First-principles data

- PtTeO4 in C2/c, no. 15: HSE06 calculated minimum direct energy gap 2.05 eV
- Ta2Te3 in C2/m: r2SCAN+D4 heat of formation -0.4 eV/atom
- CaTi2Rh3 in P4/mmm, no. 123: anisotropic Eliashberg theory in r2SCAN T_c (anisotropic Eliashberg, r2SCAN, any SOC correction included) 0.0 K
- CaPdIn in P-62m, no. 189: r2SCAN+rVV10 width of the hyperbolic energy window 0.00 eV, C* 18, L* value 83, colour coordinate a* 5, yellowness (b*) 17, minimum plasma frequency over polarization directions 4.52 eV
- Hf6C5 in C2/m, no. 12: r2SCAN+rVV10, for the best-conducting or the mean polarisation (remark: above a zero of ε1 at 0.96 eV that is too damped to count) energy of the lowest-lying plasmon mode for the most conducting or the mean polarization 21.06 eV
- TiNbB in Cmcm, no. 63, (101) slab: r2SCAN workfunction 4.3 eV
- AgIn3P2Te2 in P-4m2, no. 115: r2SCAN+rVV10 compression modulus 56 GPa
- ordered Cd0.75Zn0.25Te in I-42m, no. 121: B3LYP heat of formation -0.7 eV/atom
- manganotapiolite (MnTa2O6): r2SCAN+U heat of formation -3.0 eV/atom
- Ti2SnO6 in P-31m, no. 162: r2SCAN heat of formation -2.8 eV/atom
- Sr12Co10O27 in P1, no. 1: r2SCAN+U V/N 13 Å3/atom
- Ba4Nb2WO12 in R3m: r2SCAN net magnetization 0.0 μ_B/atom
- Nb2B3 in Cmcm, no. 63: r2SCAN phonon contribution to the resistivity at T = 300 K along the best-conducting axis 8.97 μΩ-cm
- TaRuSb in F-43m: HSE06 calculated minimum direct energy gap 2.60 eV, ρ 11.66 g/cm³, energy relative to the most stable decomposition products -142 meV/atom
- Li4Nb2O5 in Cmmm, no. 65, (100) slab: r2SCAN surface energy 0.8 J m-2
- Sm3GaO6 in Cmc21: HSE06 (remark: 4f levels left out) calculated minimum direct energy gap 5.50 eV, calculated E_gap with SO coupling 5.33 eV
- Ti2GaGe3 in Amm2: r2SCAN λ⟨ω²⟩ 131.4 meV², Allen-Dynes logarithmic average frequency ω_ln calculated with the r2SCAN functional 20.8 meV
- MgCr2Se4 in C2/m: r2SCAN ρ 5.05 g/cm³, energy relative to the most stable decomposition products 15 meV/atom, cohesive energy 3.71 eV/atom
- IrSbTe in P2_13, no. 198: Boltzmann equation in r2SCAN Wigner coherence term as a fraction of the total lattice thermal conductivity at 300 K (r2SCAN, Boltzmann transport) 0.39 %, κ_L,max/κ_L,min at 300 K (r2SCAN, BTE) 1.00, minimum over directions of the lattice thermal conductivity κ_l at 300 K from r2SCAN Boltzmann transport 17.75 W m⁻¹ K⁻¹, mean phonon Γ/ω at 300 K (r2SCAN BTE) 0.17 %, lattice thermal conductivity (κ_xx + κ_yy + κ_zz)/3 at 300 K (r2SCAN, BTE) 17.75 W m⁻¹ K⁻¹
- CsPt2S3 in R-3m: r2SCAN heat of formation -0.8 eV/atom
- Zr4CuAl in P-6m2, no. 187, (11-20) slab: r2SCAN surface energy 1.6 J m-2
- SrY2S4 in Pnma, no. 62, temperature: 300: Boltzmann equation in the hybrid HSE06 HSE06-BTE ⟨κ_l⟩ at 300 K 2.26 W m⁻¹ K⁻¹, phonon thermal conductivity κ_ph in the direction where it is lowest, from the Boltzmann equation with HSE06 at 300 K 1.34 W m⁻¹ K⁻¹, lattice thermal conductivity anisotropy ratio κ_max/κ_min at 300 K (BTE, HSE06) 2.66, average phonon linewidth-to-frequency ratio at 300 K from the Boltzmann transport equation with HSE06 2.07 %, coherence (tunnelling) conductivity normalised to total κ_L at 300 K (HSE06 + BTE) 11.38 %
- Lu2NiMnO6 in P2_1/c, no. 14: r2SCAN+U ρ 8.83 g/cm³, energy relative to the most stable decomposition products -13 meV/atom
- Ti3GaN in Cmcm, no. 63: r2SCAN room-temperature resistivity 30 μΩ-cm
- LiAlSnS4 in I-4, no. 82: rev-vdW-DF2 V/N 23 Å3/atom
- Ti8C2N3 in C2/m, no. 12: r2SCAN shear elastic modulus 111 GPa, Young's modulus 278 GPa
- Ta4AlC2 in Cmcm, no. 63: Eliashberg theory (on r2SCAN's linear response, with PBEsol's spin-orbit correction) product λ⟨ω²⟩ of EPC constant and mean square phonon frequency in r2SCAN, with any SOC correction 482 meV², r2SCAN logarithmically averaged phonon energy ħω_log, with the spin-orbit coupling correction if any 19.1 meV
- ordered Hf0.5Zr0.5Os in Fm-3m, no. 225: r2SCAN V/N 17 Å3/atom
- AlSiAs in R3m, temperature: 300: HSE06 κ_L,c (300 K, BTE, HSE06) 42.90 W m⁻¹ K⁻¹
- LiInF4 in Pbcn, no. 60: r2SCAN κ_L along a at 300 K (BTE, r2SCAN) 4.24 W m⁻¹ K⁻¹, lattice thermal cond. κ_latt ∥ b (T = 300 K, r2SCAN, Boltzmann eq.) 1.78 W m⁻¹ K⁻¹, κ_L along c at 300 K (r2SCAN-BTE) 3.62 W m⁻¹ K⁻¹, Λ_50 at 300 K (phonon BTE, r2SCAN) 15.4 nm, κ_L (avg., isotopically pure, 300 K, r2SCAN-BTE) 3.23 W m⁻¹ K⁻¹, Γ_4ph/Γ_total of heat-carrying phonons at 300 K (r2SCAN, BTE) 8.9 %
- Al3CrO6 in R3, no. 146: r2SCAN+U shear elastic modulus 152 GPa, Young's modulus 379 GPa
- Fe5Al6 in I4/mmm: r2SCAN+rVV10 shear elastic modulus 103 GPa, Young's modulus 244 GPa